[r2SCAN] PdSbF6 in Fm-3m, cubic, neutral native Pd interstitial (Pd_{i}), supercell size: 32 atoms: DOS near E_F (about ±0.4 eV) = 0.840 states/eV per atom
[r2SCAN] TaPd2Cu intermetallic in I4/mmm, tetragonal, neutral Cu-on-Pd antisite defect (Cu_{Pd}), supercell size: 32 atoms, reference: pure elements: defect formation energy = 1.27 eV
[PBEsol] In6P4SbAs in Pm, monoclinic: average volume per atom = 27.3 Å³ per atom
[r2SCAN] TaWSSe3 in P-3m1, trigonal, Sb atom occupying a Se lattice site (Sb_{Se}) (site 2 of 3), 1 in every 18 substituted: DOS near E_F (about ±0.4 eV) = 0.347 states/eV per atom
[LDA] MnSnS4 in P2/m (remark: without LO-TO splitting): maximum zone-center phonon frequency (no LO-TO splitting) = 347 1/cm
[PBEsol] Pt3SSe3Te2 in Cm, monoclinic, (010) slab, thickness t = 5.8 Å: DOS near E_F (about ±0.2 eV) = 0.387 states/eV per atom
[r2SCAN] cesium indium bromide (CsInBr3) in R-3, rhombohedral: lattice parameter a = 8.216 Å, c lattice constant = 19.64 Å
[sX-LDA] Ga8P7As in P3m1, trigonal, neutral P monovacancy (V_{P}) (site 6 of 7), supercell size: 48 atoms (remark: doubtful): computed largest gap near E_F = 0.320 eV
[TM] CaMg3Mo4O16 in C2 (remark: doubtful: it includes the strain energy of another functional's geometry): E_f = -2.38 eV per atom
[PBEsol] Cu2Al2S3Se in C2, monoclinic, Zn atom occupying an Al lattice site (Zn_{Al}), 1 in every 8 substituted: ΔE_sub = 1.23 eV
[PBEsol] scandium selenide (ScSe) in P63/mmc, hexagonal, (11-20) slab, thickness t = 3.7 Å: mean nearest-neighbor separation = 2.615 Å, z_max − z_min of the slab's atomic positions = 2.458 Å, shortest interatomic distance = 2.615 Å
[r2SCAN] scandium aluminum nitride (Sc3AlN4) in P-43m, cubic: computed energy gap = 2.93 eV
[r2SCAN] wurtz-stannite Ag2CdSiS4, As atom occupying a S lattice site (As_{S}) (site 1 of 3), 1 in every 16 substituted: ΔE_sub = 1.80 eV
[rev-vdW-DF2] Sb3AsS6 in Pmc21, orthorhombic (remark: doubtful: it includes the strain energy of another functional's geometry): E_f = -0.32 eV per atom
[r2SCAN] BaIn2Te4 in P4/nbm, (101) surface, 5.4 Å film: ionization potential = 5.36 eV
[N12] TiRhCu4 intermetallic in F-43m, cubic, Sc atom occupying a Ti lattice site (Sc_{Ti}), 1 in every 4 substituted: DOS near E_F (about ±0.4 eV) = 0.659 states/eV per atom